Task: estimate the SG4 result for NbS2 in R3m, no. 160.
Answer: DOS near E_F (about ±0.4 eV) 0.582 states/eV per atom